Simulation summary

* ZrO2(-111) (monoclinic, hydroxylated, bridging OH at 4.5 nm⁻²), F atom (bonded to C, and to Zr of the surface) of intact adsorbed hexafluorobutadiene, coverage = 0.75/nm2: r2SCAN+rVV10 r(F-C) 1.46 angstrom, F–Zr(surf) bond length 2.39 angstrom, vertical distance above the highest heavy atom of the adsorbate-free surface 0.9 angstrom
* Si(110) surface with each outermost Si atom capped by one H atom, F atom (in C5H3F6O2; bonded to C; one of 6 alike) of reacted hexafluoroacetylacetone (enol) (turned into C5H3F6O2 (with H from the slab, on Si)), coverage = 0.80/nm2: r2SCAN+rVV10 (remark: other products may be lower) r(F-C) 1.34 angstrom, vertical distance above the highest heavy atom of the adsorbate-free surface 4.7 angstrom
* hydroxylated monoclinic HfO2(-111), with 2.3 terminal OH, 2.3 bridging OH and 2.3 H2O per nm², F atom (in C5HF6O2; bonded to C; one of 6 alike) of reacted hexafluoroacetylacetone (enol) (split into C5HF6O2 (on Hf) and H (on O)), coverage 0.76 per nm²: r2SCAN+rVV10 (remark: other products may be lower) r(F-C) 1.34 angstrom, vertical distance above the highest heavy atom of the adsorbate-free surface 4.2 angstrom
* bare β-Si3N4 (0001) surface, F atom (in CF2; bonded to C; one of 2 alike) of reacted CF4 (split into CF2 (on N) and 2 × F (on Si)), coverage = 0.67/nm2: r2SCAN+rVV10 (remark: the surface is metastable, as it has a lower form; other products may be lower) r(F-C) 1.31 angstrom, vertical distance above the highest heavy atom of the adsorbate-free surface 3.1 angstrom